{"compound": "cubic diamond (carbon)", "system": "complex formed by a vacancy and a substitutional Al dopant, net spin 1 μB at charge -2 and 0 μB at charge -3", "method": "r²SCAN", "remark": "an unsure charge correction; this method missed its lab check", "triple acceptor level (−3/−2) above E_v [eV]": 3.29, "triple acceptor level (−3/−2) below E_c [eV]": 1.07}
{"compound": "the reactant complex of the gas-phase ligand exchange Pt(CH3)2(CO)2 + AlH3 → PtH(CH3)(CO)2 + AlH2(CH3)", "system": "singlet", "method": "ωB97X-D3(BJ)", "entropy minus the summed entropies of the isolated reactants, all at 1 bar and 298 K [J/(mol K)]": -144.5, "d(Pt–Al) of the additional bond between the reactants [angstrom]": 2.64, "Mayer bond order of the extra platinum–aluminum bond connecting the two reactant fragments": 0.43, "q_Hirshfeld (first reactant fragment) [e]": 0.30}
{"compound": "phosphorus", "space_group": "Cmce, #64", "system": "black-phosphorus-type structure, axes a < c < b, in shear on (010) along [101], other stresses relaxed", "method": "optB88-vdW", "remark": "the same calculation in r2SCAN+rVV10 missed its lab check", "τ_ideal (true shear stress, first peak) [GPa]": 0.57}
{"compound": "Ir(111), with a quarter layer of O in fcc hollows (2×2)", "system": "C atom (bonded to 3 F and C; one of 2 alike) of intact adsorbed hexafluoroacetylacetone (enol), coverage 0.98 per nm²", "method": "PBEsol ΔSCF on r2SCAN+rVV10 geometries", "remark": "not checked against measurements; a bond of the surface opens", "core-level C 1s binding-energy shift (relative to C bonded to 3 F and C in gaseous Hhfac, a mean over 2 such atoms, after adding the adsorbate-free surface's work function) [eV]": -1.65}
{"compound": "amorphous In-Zn oxide (In:Zn = 1:2)", "system": "In atom (bonded to 5 O; 3.26 Å from the defect) at an O vacancy holding one H (charge +1; as H on metal; the missing O was bonded to 1 In and 3 Zn; nearest metals Zn at 1.7 Å, In at 1.9 Å, Zn at 2.2 Å, Zn at 2.7 Å and In at 3.3 Å)", "method": "LAK on r2SCAN geometries", "remark": "such values missed their lab check, which had only other elements; a learned potential made the glass", "¹¹⁵In C_Q [MHz]": 273}
{"compound": "hafnium", "space_group": "P63/mmc, #194", "system": "substitutional Au dopant", "method": "r²SCAN", "remark": "not checked against measurements", "dissolution energy of Au, referenced to bulk Au [eV]": -0.53}
{"compound": "bulk InF3", "space_group": "R-3c", "system": "etch reaction InF3(s) + 2 PEt3(g) → InF3(PEt3)2(g)", "method": "rev-vdW-DF2//r2SCAN+rVV10", "remark": "only r2SCAN+rVV10 has a lab check's verdict", "overall reaction energy per atom removed [eV]": 0.15}
{"compound": "cleavage of adsorbed diethylaluminum cyclopentadienyl into Al(C2H5)(Cp)* and C2H5* on the Al/Co-terminated (110) surface of CoAl", "method": "harmonic transition-state theory on optB88-vdW//rev-vdW-DF2", "remark": "the same calculation in rev-vdW-DF2 missed its lab check on barriers; an adsorbate's ring lies on the surface, and has nearly left its metal; the program warned about an electronic state", "log10(k_1/s⁻¹), forward step, T = 200 °C": 12.9, "log10(k_1/s⁻¹), forward step, T = 300 °C": 12.9, "log10(k_1/s⁻¹), forward step, T = 400 °C": 12.8, "log10 of the backward rate constant in site⁻¹ s⁻¹ at 300 °C and unit coverages": 9.6}
{"compound": "gaseous Ti(C5Me5)(OMe)3", "system": "name: trimethoxo(pentamethylcyclopentadienyl)titanium", "method": "G0W0@ωB97X-D3(BJ)//ωB97X-D3(BJ)", "remark": "not checked against measurements", "negative of the energy of occupied level 1 relative to vacuum, counted from the highest, degenerate levels grouped [eV]": 8.0, "negative of the energy of occupied level 2 relative to vacuum, counted from the highest, degenerate levels grouped [eV]": 9.5, "negative of the energy of occupied level 3 relative to vacuum, counted from the highest, degenerate levels grouped [eV]": 9.7, "negative of the energy of occupied level 4 relative to vacuum, counted from the highest, degenerate levels grouped [eV]": 10.2, "negative of the energy of occupied level 5 relative to vacuum, counted from the highest, degenerate levels grouped [eV]": 10.4, "negative of the energy of occupied level 6 relative to vacuum, counted from the highest, degenerate levels grouped [eV]": 10.7}
{"compound": "hafnon (hafnium silicate)", "system": "Co-for-Hf substitution, net spin 5 μB at charge 0 and 4 μB at charge -1", "method": "HSE", "remark": "such barriers missed their lab check, and real ones can be far lower", "classical hole trapping barrier from configuration-coordinate potential energy curves, defect charge -1 before capture [eV]": 0.00, "Marcus barrier for hole capture in charge state -1 [eV]": 0.01}
{"compound": "hydroxylated (0001) surface of hexagonal La2O3 with 10.0 OH groups per nm²", "system": "C atom (in CH3AlCl; bonded to 3 H and Al) of the adsorbed product of the step O-H* + AlMe2Cl → O-AlMeCl* + CH4, coverage 0.83 per nm²", "method": "r2SCAN ΔSCF on r2SCAN+rVV10 geometries", "remark": "not checked against measurements; one of several forms of this termination; the surface is metastable, as it has a lower form; the product may have lower forms", "initial-state component of the C 1s core-level binding energy shift, referenced to C bonded to 3 H and Al in isolated gas-phase AlMe2Cl [eV]": -1.36}
{"compound": "gallium zinc oxide (amorphous, 2 Ga per 1 Zn)", "system": "Zn atom (bonded to 4 O; 3.98 Å from the defect) at interstitial H (charge -1; as a hydroxyl; nearest metals Ga at 2.4 Å, Ga at 2.5 Å, Ga at 2.6 Å, Ga at 2.8 Å and Zn at 3.0 Å)", "method": "r²SCAN", "remark": "not checked against measurements; a learned potential made the glass; metals trap two of the electrons; includes a lasting rearrangement of the glass; without the cell's charged background, about 0.2 eV higher per unit of positive charge; with the core hole its sign may differ", "initial-state Zn 1s core-level shift (CLS) from the mean Zn binding energy in the defect-free film [eV]": 0.35, "Zn 1s binding energy shift in the initial-state approximation, relative to the same atom without the defect [eV]": -0.07}
{"compound": "interstitial O atom in the vicinity of the a-HfO2/a-Al2O3 interface", "system": "1.9 Å into the amorphous Al2O3 from interface 1, bonded to 1 Al + 2 Hf at charge +2, bonded to 2 Al + 1 Hf at charge -2", "method": "HSE", "remark": "one site in one model; the defect moves or rebonds away from this site; its depth differs with its charge; this method missed its lab check", "A_iso(17O) of the atom with the highest spin population, q = -1 [MHz]": -49.1}
{"compound": "SiH3N(CH3)2* → SiH2N(CH3)2* + H* step on CoSi2(111) with Si termination and 3.4 EtCp per nm² preadsorbed", "system": "1.49 nm² cell", "method": "harmonic transition-state theory on RPBE//rev-vdW-DF2", "remark": "the layer has a lower arrangement that the search missed; the barrier may be too high, as the path starts above the reactants' lowest state; may be too fast, as any rise to the separated fragments isn't counted; the reactant is unbound in this method, so this means little", "log10(k_1/s⁻¹), forward step, T = 200 °C": -22.6, "log10(k_1/s⁻¹), forward step, T = 300 °C": -16.9, "log10(k_1/s⁻¹), forward step, T = 400 °C": -12.9}
{"compound": "AlAs", "space_group": "F-43m", "system": "under a constant hydrostatic pressure of 4 GPa, in tension along [111], other stresses relaxed, stress and strain counted from the hydrostatic state", "method": "r²SCAN", "ΔH at tensile strain ε = 1% [meV/atom]": 1.0, "ΔH at tensile strain ε = 2.5% [meV/atom]": 6.3, "ΔH at tensile strain ε = 5% [meV/atom]": 24.9, "ΔH at tensile strain ε = 7.5% [meV/atom]": 54.9, "ΔH at tensile strain ε = 10% [meV/atom]": 95.4, "ΔH at tensile strain ε = 12.5% [meV/atom]": 144.8}
{"compound": "luzonite-type Ga3AlAs4", "system": "Cl interstitial, an ordered alloy, with the pure elements as reservoirs", "method": "rev-vdW-DF2 with HSE06 band edges", "remark": "a lower state may be missing; not checked against measurements", "formation energy with the Fermi level at midgap [eV]": 1.51, "most stable charge state with the Fermi level at midgap [e]": 1}
{"compound": "reaction Rh(EtCp)(cod)* → Rh(EtCp)* + cod* on Rh(211) precovered with 11.2 H per nm²", "system": "1.78 nm² cell, cod: 1,5-cyclooctadiene", "method": "rev-vdW-DF2", "remark": "this method missed its lab check on clean surfaces' barriers; the barrier may be too high, as the path starts above the reactants' lowest state; a lower path, on which other bonds change too, may exist; the clean surface was searched harder than the layer; DFT didn't follow the whole path; the clean surface's value is doubtful; it binds differently on the clean surface", "transition-state energy relative to that on the clean surface, both referenced to the gas phase [eV]": 2.00}
{"compound": "bare NiAl(110)", "system": "ordered monolayer of the carboxylic acid C12H25NO2 (R-COOH → RCOO* + ½ H2, R = 11-aminoundecyl)", "method": "optB88-vdW on rev-vdW-DF2 geometries", "remark": "this kind of calculation missed its lab check", "coverage Γ with the lowest energy per adsorbed molecule (3.46 or 4.33) [molecules/nm²]": 4.33}
{"compound": "α-cristobalite SiO2(101) surface with 4.9 single silanol groups per nm²", "system": "band of the O-H stretch of hydrogen-bonded OH bonded to Mo (one mode per cell) at the reacting site after the step O-MoCl3(OH)* + H2O → O-MoCl2(OH)2* + HCl (earlier: MoCl5 binds at O-H and loses Cl as HCl, then H2O replaces the grafted group's Cl with OH, releasing HCl), 1.6 nm² cell", "method": "r2SCAN+rVV10", "remark": "such values missed their lab check in r2SCAN+rVV10; the product may have lower forms; rough for a hydrogen-bonded group", "band position with Morse anharmonic correction [cm⁻¹]": 2878}
{"compound": "m-hafnia", "system": "complex formed by a W-for-Hf substitution and an Al-for-Hf substitution, charge -2, spin 3/2, about C1 symmetry", "method": "DD-PBE0 on HSE06 geometries", "total net spin on aluminum atoms [electrons]": 0.00, "total net spin on hafnium atoms [electrons]": 0.11, "total net spin on oxygen atoms [electrons]": 0.63, "total net spin on tungsten atoms [electrons]": 2.26}
{"compound": "rhombohedral LAO", "system": "Ge-for-La substitution", "method": "HSE", "remark": "this method missed its lab check", "upper limit of the stable charge-state range [e]": 1, "lowest thermodynamically stable charge state [e]": -1}
{"compound": "Al(Me-amd)I2 adsorbed on Al/Cu-terminated θ-CuAl2(101)", "system": "Me-amd: N,N'-dimethylacetamidinate", "method": "r2SCAN+rVV10//rev-vdW-DF2", "remark": "the same calculation in rev-vdW-DF2 missed its lab check", "chemisorption or physisorption energy (negative if bound) [eV]": -1.94, "ΔE_f (vs. Al(s), CH4(g), NH3(g), HI(g), H2(g)) [eV]": -0.32}
{"compound": "amorphous Ga-Zn oxide (Ga:Zn = 5:1)", "system": "O atom (bonded to 3 Ga; to 2 Ga without the defect; 3.09 Å from the defect) at an O vacancy with one H 2.0 Å away (charge -1; as H on metal; the missing O was bonded to 3 Ga; the metals nearest to the vacant site are Ga at 1.2 Å, Ga at 1.5 Å, Ga at 2.9 Å, Ga at 3.3 Å and Ga at 3.5 Å)", "method": "LAK on r2SCAN geometries", "remark": "such values missed their lab check; a learned potential made the glass; metals trap two of the electrons; includes a lasting rearrangement of the glass", "C_Q(¹⁷O) [MHz]": 5.80}
{"compound": "clean β-Si3N4(10-10) surface", "system": "surface N atom (bonded to 3 Si; 2.0 Å below the adsorbate-free surface's top heavy atom; one of 2 alike) beside intact adsorbed CO, coverage 0.76 per nm²", "method": "HSE06 ΔSCF on r2SCAN+rVV10 geometries", "remark": "its lab check passed, but had no case like this; a bond of the surface opens", "N 1s binding energy (referenced to the vacuum level of the adsorbate-free surface, calibrated to one measured line) [eV]": 403.42, "N 1s core-level shift with respect to the substrate line [eV]": -0.17}